compound, symmetry, method, mean atomic volume [Å^3/atom]
Lu4O, Pm-3m, OFR2, 21.4
tetragonal Co3GeAl2, "P4/mmm, #123", r2SCAN, 11.5